Calculated properties

formula & symmetry & functional & formation energy [eV per atom] \\
\hline
tetragonal Bi$_2$InPd$_7$Te$_2$ & I4/mmm, tetragonal & r2SCAN & -0.34 \\